First-principles data

At the PBEsol level, orthorhombic SrPtO₃ (Cmcm) (remark: doubtful) shows an ε(0) of 13.
At the PET-OMat-S+D3(BJ) (machine-learned potential) level, monoclinic NaAlSe₂ (C2/c) ((001) biaxial strain, ε = +1.6%) (remark: doubtful: it relaxed to a cell whose proportions differ from the given one's by over 8%) shows a wavenumber of the lowest-lying optical phonon at the Brillouin zone centre (negative if imaginary) of 76.00 cm^-1.
At the PBEsol level, cubic PtSe₂ (Fd3̄m) shows a ν_H of 0.295, a longitudinal sound velocity v_l (polycrystalline) of 2.925 km/s, a speed of sound (shear waves, polycrystal) of 1.578 km/s and an elastic-constant Debye temperature T_D of 182.9 K.
At the rVV10 level, trigonal HfNb₃S₆Te₂ (P3m1) (remark: without LO-TO splitting) shows a highest phonon wavenumber at q = 0 (without LO–TO splitting) of 365 cm^-1.
According to PBEsol, cubic MgScRuCu (F4̄3m) has a density of states within about 0.2 eV of the Fermi energy of 0.320 states/eV per atom, a mean magnitude of the group velocity on the Fermi surface of 3.991 10⁵ m/s, a G_H of 40.56 GPa, a Young's modulus E in the Hill approximation of 109.0 GPa, an elastic stiffness coefficient c11 of 142.2 GPa and an elastic stiffness coefficient c12 of 102.6 GPa.
At the r²SCAN level, tetragonal CaCu₂Zn₂ (I4/mmm) shows a ρλ along the c-axis of 13.26 10⁻¹⁶ Ω m².
According to LDA, hexagonal Sc₂CS (P6₃/mmc) has an E_form of -1.5 eV per atom.
At the GLLB-SC level, tetragonal MgTl₂SiSe₄ (I4̄2m) shows a hole effective mass (harmonic mean over directions) of 0.699 m_0.